Computed values

monoclinic C2H6KNO4S2 (P21/c) | r2SCAN+rVV10 | mean Bader charge (K): 0.90 e | mean Bader charge (C): -0.22 e | mean Bader charge (O): -1.41 e | mean Bader charge (N): -1.79 e | mean Bader charge (H): 0.10 e | mean Bader charge (S): 3.17 e
monoclinic CaBeTeO5 (C2/c) | r2SCAN meta-GGA | mean Bader charge (Ca): 1.63 e | mean Bader charge (Be): 1.77 e | mean Bader charge (Te): 3.52 e | mean Bader charge (O): -1.38 e